Computed values

When C6H7N3O3 in P21/c (+0.8% biaxial strain in the (001) plane) is calculated with HSE06+D3(BJ) (remark: doubtful), the orientationally averaged effective hole mass (harmonic average) is 5.115 m0.

We ran PBEsol on CdTiN2 in Pna21 and found that its orientationally averaged effective hole mass (harmonic average) is 1.201 m0.

When AgInAl5 in P4/mmm is calculated with PET-MAD-S 1.6 (machine-learned potential), the cell volume per atom is 19.0 Å³/atom.

When Cd2Al3 in P-3m1 is calculated with r2SCAN+D3(BJ)+SOC, the DOS near EF (about ±0.2 eV) is 0.354 states/eV per atom.